{"compound": "CdBeSe2", "space_group": "Pna21, orthorhombic", "method": "r2SCAN+rVV10", "density ρ [g cm⁻³]": 5.27, "formation energy with respect to competing phases [meV/atom]": 20, "energy of cohesion [eV/atom]": 3.46}
{"compound": "MnTa2Te6 (20-1)", "space_group": "C2/m, monoclinic", "method": "r2SCAN+rVV10", "work function φ [eV]": 5.05}